C14 Laves phase TiFe₂ | DFT (r2SCAN) | magnetic moment 1.14 μB/atom
InAsO₄ [Cmcm, No. 63] | hybrid DFT (HSE06) | magnetic moment 0.00 μB/atom
BiSc₄Te₃ [P6₃/mmc, No. 194] | DFT (r2SCAN) | magnetic moment 0.00 μB/atom
LaAgMg₂F₈ [I4/mmm, No. 139] | DFT (r2SCAN) | magnetic moment 0.00 μB/atom
Zr2Pd2Au [Cmcm] | DFT (r2SCAN) | magnetic moment 0.00 μB/atom
Nb5Si3 [P63/mcm] | DFT (r2SCAN) | magnetic moment 0.00 μB/atom
Ca₄ReN₄ [P1̄, No. 2] | DFT-PBEsol | magnetic moment 0.00 μB/atom
Sr2Ga3Sn [P6/mmm] | DFT (r2SCAN) | magnetic moment 0.00 μB/atom